Simulation summary

When CuAu-ordered GaAlN2 in #115 (superlattice, 1/1 stacking) is calculated with MACE-MPA-0 (machine-learned potential), the average volume per atom is 11.2 Å3/atom.
When orthorhombic NiPdCoFe in #47 is calculated with GGA-PBEsol, the average volume per atom is 11.8 Å3/atom.
We ran EAM (force field) on orthorhombic PdNiCo6 in #25 (superlattice, 1/1 stacking) and found that its average volume per atom is 11.7 Å3/atom.
We ran PET-OMAD-S (machine-learned potential) on Au3CuSn2Sb2 in P2/m (1 + 1 superlattice) and found that its average volume per atom is 21.8 Å3/atom.
We ran MACE-MPA-0 (machine-learned potential) on HfZrCr2C2N2 in P3m1 (2 + 2 superlattice) and found that its average volume per atom is 10.5 Å3/atom.
When rhombohedral HgCdSeTe in #160 is calculated with Stillinger-Weber (force field), the average volume per atom is 30.7 Å3/atom.
We ran EAM (force field) on PtAu in Cmme (4 + 4 superlattice) and found that its average volume per atom is 16.4 Å3/atom.
We ran GGA-PBE on trigonal ZrHfCN in #156 (superlattice, 1/1 stacking) and found that its average volume per atom is 12.4 Å3/atom.
We ran GGA-PBE on CuAu-ordered GaInSb2 in P-4m2 and found that its average volume per atom is 33.2 Å3/atom.
When In2GaAs2Sb in P3m1 is calculated with PET-OMat-S (machine-learned potential), the average volume per atom is 29.9 Å3/atom.
When orthorhombic SnSiO4 in #31 is calculated with MACE-MPA-0+D3(BJ) (machine-learned potential), the average volume per atom is 10.1 Å3/atom.
When AlGaPAs in R3m (1 + 1 superlattice) is calculated with GGA-PBEsol, the average volume per atom is 21.5 Å3/atom.